Calculated properties

- PdCrO4 in Cmmm, at 600 K: r²SCAN size of cubic forces relative to harmonic forces in per cent for classical thermal motion 18, percentage of the inverse lifetime of heat-carrying phonons due to four-phonon collisions 8, off-diagonal contribution to lattice thermal conductivity in percent 2
- SnTeSe₄ in P2/m: HSE06 with spin–orbit coupling intrinsic Seebeck coefficient along the direction of highest electrical conductivity at 300 K 35 μV K⁻¹, intrinsic Seebeck coefficient along the direction of highest electrical conductivity at 600 K 14 μV K⁻¹, intrinsic Seebeck coefficient along the direction of highest electrical conductivity at 900 K 9 μV K⁻¹, Seebeck coefficient S of the undoped material at 300 K along the axis of second-highest conductivity 13 μV K⁻¹, Seebeck coefficient S of the undoped material at 600 K along the axis of second-highest conductivity 71 μV K⁻¹, Seebeck coefficient S of the undoped material at 900 K along the axis of second-highest conductivity 59 μV K⁻¹
- SnMgTeO₆ in P-31c: r²SCAN rms thermal displacement of O atoms parallel to c at 298 K 0.072 Å, u_rms,⊥c(O, 298 K) 0.067 Å
- In₃CuZr₅ in P-62m: r²SCAN (remark: has imaginary modes; without LO-TO splitting) highest optical phonon frequency at Γ 203 cm^-1
- rhombohedral B₄C: r²SCAN dω/dP of the highest-frequency phonon 4.2 cm-1/GPa, Gruneisen parameter of the highest phonon mode 0.57, minimum phonon Gruneisen parameter with a low-frequency cutoff of 50 cm-1 -0.03, bulk modulus (K) 234 GPa [experiment: bulk modulus = 247 GPa]
- Sr7H12Br2 in P-6: r²SCAN distance between the nearest strontium and hydrogen atoms 2.40 Å, distance between the nearest strontium and bromine atoms 3.19 Å
- TlNaO₂ in R-3m: r²SCAN volume 13 Å³ per atom
- NiV2O6 in C2/c: r2SCAN+U and HSE06 total (electronic + ionic) dielectric constant 9